Computed values

| Crystal | Symmetry | Method | Energy difference ΔE with respect to the Fmmm ordered configuration [meV per atom] |
|---|---|---|---|
| Ru2In3Pb | Pmmm, orthorhombic | MACE-MPA-0 (machine-learned potential) | -4.829 |